Computed values

wurtzite BeO, H_{i}-V_{Be} associate, charge -1, atom: O with 1 H at 1.00 Å and 3 Be at 1.68 Å, 1.0 Å from the defect | r2SCAN ΔSCF (remark: such values missed their lab check) | binding-energy shift of the O 1s photoemission peak from its position in the defect-free material 0.89 eV | initial-state O 1s binding-energy shift with respect to the pristine crystal 0.66 eV | core-hole screening component of the oxygen 1s XPS chemical shift vs. the defect-free crystal 0.23 eV
the aqueous oxidation of the Ge-Ge bond of GeH2(GeH3)-GeH3 (a cluster model of germanium) by Cl2, 3 further explicit waters, etchant at 1 mol/L, one-step oxidation | PBE0-D3(BJ)/SMD//B3LYP-D4 (remark: this method missed its lab check) | ΔG_RC relative to isolated reactants (T = 25 °C) 27.6 kJ/mol | Gibbs energy of the transition state relative to the separated reactants (2 Ge-Cl bonds form, Ge-Ge breaks and Cl-Cl breaks, 25 °C) 72.9 kJ/mol | G_rel of the product complex (25 °C, reference: infinitely separated reactants) -257.2 kJ/mol
amorphous InGaZnO4 generated with a cooling rate of 3 K/ps, H atom (of a hydroxyl; nearest O at 1.021 and 1.49 Å; its O has In at 2.19 Å (which has 6 O), In at 2.21 Å (6 O), In at 2.26 Å (6 O)) at interstitial H (charge +1; as a hydroxyl; nearest metals Ga at 2.5 Å, Ga at 2.6 Å, In at 2.6 Å, In at 2.7 Å and In at 2.7 Å) | LAK on r2SCAN geometries (remark: such values missed their lab check, which had only other elements; a learned potential made the glass) | electric quadrupole coupling constant C_Q of the ²H nucleus 0.140 MHz | EFG asymmetry parameter η 0.09
gaseous PFCl2⁺, doublet, cation of: dichlorofluorophosphine | ωB97X-D3(BJ) | P Hirshfeld charge 0.58 e | F Hirshfeld charge -0.01 e | Hirshfeld charge on each Cl atom 0.22 e | Hirshfeld spin density on P 0.58 | Hirshfeld spin density on F 0.08 | Hirshfeld ρ_s per Cl atom 0.17
clean (111)-oriented platinum surface, one impact of a neutral 14.3 eV Xe atom, approach at 45° from perpendicular, extrapolated incoming path passing two first-layer Pt atoms at 1.34 and 1.03 Å, target temperature 0 K | r2SCAN molecular dynamics (remark: one trajectory, not a mean) | residual kinetic energy of the retained atoms when the run ends at 320 fs 2.39 eV | increase in potential energy at the end of the 320 fs run 2.56 eV | cumulative energy removed by heat-bath damping at the end of the run (t = 320 fs) 2.23 eV
surface-hydroxylated α-Al2O3(1-102) with both non-bridging (4.1 nm⁻²) and bridging (4.1 nm⁻²) OH, band of the O-H stretch of hydrogen-bonded OH bonded to three Al (5 modes per cell), computational cell 1.2 nm² in area | GGA-PBEsol | ⟨d⟩ of the stretching bonds 1.054 Å
W (110), bare, acetic acid adsorbed, 1.13 nm² of surface per supercell | transition-state theory on rev-vdW-DF2//r2SCAN+rVV10 (remark: this method missed its lab check on desorption; the adsorbed molecule has a nearly broken bond) | Arrhenius activation energy of molecular desorption at 250 °C 1.78 eV | log10[k_des,mol (s⁻¹)] at 150 °C -2.4 | log10[k_des,mol (s⁻¹)] at 250 °C 1.7 | log10[k_des,mol (s⁻¹)] at 350 °C 4.5 | log10[k_des,mol (s⁻¹)] at 450 °C 6.4
amorphous HfO2 surface with an OH density of 6.7 nm⁻², reaction [C4H4N]* + Hf(NMe2)4 → NMe2* + [C4H4N]Hf(NMe2)3 (Hf(NMe2)4 = tetrakis(dimethylamido)hafnium) at a full inhibitor layer of pyrrole (bound by pyrrole + OH* → C4H4N* + H2O; 3.3 per nm²), 1.19 nm² of surface per supercell | r2SCAN+rVV10 (remark: not checked against measurements; in the adsorbed product the ligand only bridges to the surface; one patch of a glass that a learned potential made; other bonds change too) | reaction energy to the adsorbed products, relative to the separated reactants -0.60 eV
the gas-phase dissociative ionization e⁻ + Ta(SiH3)F4 → TaF4 + SiH3⁺ + 2 e⁻ | r2SCAN-D4//ωB97X-D3(BJ) (remark: not checked against measurements) | thermochemical threshold at 0 K 10.56 eV
BN (F-43m), Co on B's site, in its lowest form at each charge | HSE (remark: the spin is unsure; not checked against measurements) | ε(1-/0) − E_v 2.16 eV | d(E_T − E_V)/dp, 0/-1 level 9 meV/GPa | pressure coefficient of the depth of the (0/-1) charge transition level below the conduction band edge -5 meV/GPa
a-SiCN:H with 39 at.% H (modeled as Si36N22C28H54), reaction Si-N + H2O → Si-OH + H-N of one molecule with one Si-N bond, N bound to 3 Si is displaced from Si with 1 N and 3 C ligands, at a single representative 1.77 Å bond forming Si–N–Si angles of 113° and 119° | r2SCAN on r2SCAN+rVV10 geometries (remark: barely checked against measurements; the glass is a bond-switching model; probably about 0.2 eV too low, to judge by coupled cluster on molecules) | relative TS energy ΔE_TS (w.r.t. the gas-phase reactant and guest-free glass) 1.84 eV | E_act with respect to the molecule's most favorable state next to the bond 2.16 eV
amorphous SiO2 surface with an OH density of 4.1 nm⁻², reaction O-H* + SiMe(NMe2)3 → O-SiMe(NMe2)2* + HNMe2 (SiMe(NMe2)3 = tris(dimethylamino)(methyl)silane), 1.45 nm² of surface per supercell | r2SCAN+rVV10 (remark: one patch of a glass that a learned potential made; the slab has a lower form) | q_Bader of the reacting O atom at the transition state -1.60 e | q_Bader of the reacting H atom at the transition state 0.41 e | q_Bader of the reacting Si atom at the transition state 3.10 e | q_Bader of the reacting N atom at the transition state -1.23 e
ZrN (Fm-3m), Mo impurity, chemical-potential range limited by precipitation of the pure elements or by vacancies forming spontaneously, without other compounds as competing phases | PBEsol on r2SCAN geometries (remark: the same calculation in r2SCAN missed its lab check) | activation energy for Zr-vacancy-mediated diffusion at equilibrium under Zr-rich conditions, referenced to the most stable site 6.91 eV | equilibrium E_a for Zr-vacancy-assisted diffusion from the ground-state site, N-rich 3.94 eV
Ti (P63/mmc), in shear on (0001) along [1-100], other stresses relaxed | GGA-PBEsol (remark: in r2SCAN the structure is unstable, or nearly so, even before it's strained; sensitive to the electronic smearing) | τ_true at shear strain γ = 19.2% 5.18 GPa | τ_true at shear strain γ = 21% 3.97 GPa
SiH3F adsorbed on Si-terminated Mo3Si(110) | detailed balance with unit sticking on RPBE//rev-vdW-DF2 (remark: the same calculation in rev-vdW-DF2 missed its lab check on binding energies) | log10 of the thermal desorption rate constant k_des in s⁻¹ at 200 °C 6.9 | log10 of the thermal desorption rate constant k_des in s⁻¹ at 300 °C 8.6 | log10 of the thermal desorption rate constant k_des in s⁻¹ at 400 °C 9.8
Σ13 (31-40) twin boundary in WC-type TaN | LAK + Landauer transport (remark: the same calculation in r2SCAN missed its lab check on pure metals' clean boundaries; a lower structure may exist; sensitive to the cell, as the crystal has few channels) | RA product 1510 fΩ m² | average electron reflection coefficient 97.8 % | Landauer conductance per unit area 0.0006467 ×10¹⁵ S/m²